Calculated properties

crystal; space group; case; theory; result; lab value
Zr2Hf3Ir; R-3m; constrained to the Zr2Ti3Ir lattice; r²SCAN; "basal-plane resistivity due to electron-phonon scattering at 300 K 42.53 μΩ cm; ρ_ph(300 K) along c 27.91 μΩ cm; λ 0.415; electronic MFP λ_e (T = 300 K) 4.684 nm"; -
Ni2PdSi2; P4/mbm; -; r²SCAN; "basal-plane resistivity due to electron-phonon scattering at 300 K 18.49 μΩ cm; ρ_ph(300 K) along c 21.71 μΩ cm; λ 0.141; electronic MFP λ_e (T = 300 K) 17.51 nm"; -
WTaPd4; P4/mmm; -; r²SCAN; "basal-plane resistivity due to electron-phonon scattering at 300 K 12.71 μΩ cm; ρ_ph(300 K) along c 22.64 μΩ cm; λ 0.534; electronic MFP λ_e (T = 300 K) 7.242 nm"; -
Ca2Pt3Si; R-3m; -; r²SCAN; "basal-plane resistivity due to electron-phonon scattering at 300 K 30.04 μΩ cm; ρ_ph(300 K) along c 14.87 μΩ cm; λ 0.484; electronic MFP λ_e (T = 300 K) 7.069 nm"; -
Cu3Ge; P6_3/mmc; -; GGA-PBEsol; "basal-plane resistivity due to electron-phonon scattering at 300 K 7.937 μΩ cm; ρ_ph(300 K) along c 6.721 μΩ cm; λ 0.292; electronic MFP λ_e (T = 300 K) 13.08 nm"; -
ZrCoGe2Si2; R3m; constrained to the TiCoGe2Si2 lattice; GGA-PBEsol; "basal-plane resistivity due to electron-phonon scattering at 300 K 21.19 μΩ cm; ρ_ph(300 K) along c 14.29 μΩ cm; λ 0.267; electronic MFP λ_e (T = 300 K) 10.83 nm"; -
Co2Zn2Si; P-3m1; on the lattice of Co2Al2Si; r²SCAN; "basal-plane resistivity due to electron-phonon scattering at 300 K 12.26 μΩ cm; ρ_ph(300 K) along c 30.30 μΩ cm; λ 0.229; electronic MFP λ_e (T = 300 K) 8.742 nm"; -
Sr2NiCuAs2; P-6m2; constrained to the Sr2NiCuP2 lattice; GGA-PBEsol; "basal-plane resistivity due to electron-phonon scattering at 300 K 11.65 μΩ cm; λ 0.191; electronic MFP λ_e (T = 300 K) 13.07 nm"; -
TiZn2Si; P4/mmm; -; r²SCAN; "basal-plane resistivity due to electron-phonon scattering at 300 K 7.156 μΩ cm; ρ_ph(300 K) along c 11.56 μΩ cm; λ 0.175; electronic MFP λ_e (T = 300 K) 18.05 nm"; -
NiMgGe; P4/nmm; -; r²SCAN; "basal-plane resistivity due to electron-phonon scattering at 300 K 16.40 μΩ cm; ρ_ph(300 K) along c 19.55 μΩ cm; λ 0.474; electronic MFP λ_e (T = 300 K) 5.894 nm"; -
Ta6C3N; R3; -; r²SCAN; "basal-plane resistivity due to electron-phonon scattering at 300 K 84.64 μΩ cm; ρ_ph(300 K) along c 73.00 μΩ cm; λ 0.820; electronic MFP λ_e (T = 300 K) 2.316 nm"; -
BaAl5; P6/mmm; -; r²SCAN; "basal-plane resistivity due to electron-phonon scattering at 300 K 16.26 μΩ cm; ρ_ph(300 K) along c 98.45 μΩ cm; λ 0.913; electronic MFP λ_e (T = 300 K) 6.220 nm"; -
TiVNi; I4mm; constrained to the TiNbNi lattice; GGA-PBEsol; "basal-plane resistivity due to electron-phonon scattering at 300 K 78.38 μΩ cm; ρ_ph(300 K) along c 72.91 μΩ cm; λ 0.721; electronic MFP λ_e (T = 300 K) 1.902 nm"; -
Y2AsTe; R3m; constrained to the Sc2AsTe lattice; r²SCAN; "basal-plane resistivity due to electron-phonon scattering at 300 K 21.39 μΩ cm; ρ_ph(300 K) along c 132.9 μΩ cm; λ 0.257; electronic MFP λ_e (T = 300 K) 7.286 nm"; -
Cu3Ni; P6_3/mmc; -; r²SCAN; "basal-plane resistivity due to electron-phonon scattering at 300 K 3.681 μΩ cm; ρ_ph(300 K) along c 3.157 μΩ cm; λ 0.116; electronic MFP λ_e (T = 300 K) 24.97 nm"; Cu0.75Ni0.25 (alloy, Fm-3m): resistivity 30.6 μΩ cm (polycrystal, 293 K, annealed, nominal composition)
Sc2AlO; P63/mmc; -; r²SCAN; "basal-plane resistivity due to electron-phonon scattering at 300 K 18.09 μΩ cm; ρ_ph(300 K) along c 59.20 μΩ cm; λ 0.300; electronic MFP λ_e (T = 300 K) 7.806 nm"; -
Ag; Fm-3m; (111) in-plane biaxial strain of +3%; r²SCAN; "basal-plane resistivity due to electron-phonon scattering at 300 K 2.124 μΩ cm; ρ_ph(300 K) along c 1.935 μΩ cm; λ 0.162; electronic MFP λ_e (T = 300 K) 43.62 nm"; unstrained Ag (Fm-3m): resistivity 1.6 μΩ cm (bulk), electron–phonon coupling constant 0.1 (empirical, from tunnelling, Tc and specific heat)
Nb2Ge3; I4/mmm; on the lattice of W2Ge3; GGA-PBEsol; "basal-plane resistivity due to electron-phonon scattering at 300 K 56.33 μΩ cm; ρ_ph(300 K) along c 25.10 μΩ cm; λ 0.626; electronic MFP λ_e (T = 300 K) 4.207 nm"; -
CaNi2Si; P6_3/mmc; -; GGA-PBEsol; "basal-plane resistivity due to electron-phonon scattering at 300 K 8.084 μΩ cm; ρ_ph(300 K) along c 43.06 μΩ cm; λ 0.324; electronic MFP λ_e (T = 300 K) 9.297 nm"; -
Sc2Y; I4/mmm; -; GGA-PBEsol; "basal-plane resistivity due to electron-phonon scattering at 300 K 44.35 μΩ cm; ρ_ph(300 K) along c 71.87 μΩ cm; λ 0.556; electronic MFP λ_e (T = 300 K) 2.290 nm"; -
V2RhC; R3m; -; r²SCAN; "basal-plane resistivity due to electron-phonon scattering at 300 K 22.31 μΩ cm; ρ_ph(300 K) along c 64.16 μΩ cm; λ 0.498; electronic MFP λ_e (T = 300 K) 4.771 nm"; -
LaTaSi; P4/nmm; -; r²SCAN; "basal-plane resistivity due to electron-phonon scattering at 300 K 34.65 μΩ cm; ρ_ph(300 K) along c 79.16 μΩ cm; λ 0.370; electronic MFP λ_e (T = 300 K) 5.939 nm"; -
D022 TaNi3; -; -; GGA-PBEsol; "basal-plane resistivity due to electron-phonon scattering at 300 K 8.479 μΩ cm; ρ_ph(300 K) along c 12.37 μΩ cm; λ 0.153; electronic MFP λ_e (T = 300 K) 14.72 nm"; -
CaTi2Ga4; I4/mmm; -; r²SCAN; "basal-plane resistivity due to electron-phonon scattering at 300 K 66.55 μΩ cm; ρ_ph(300 K) along c 32.73 μΩ cm; λ 0.524; electronic MFP λ_e (T = 300 K) 3.279 nm"; -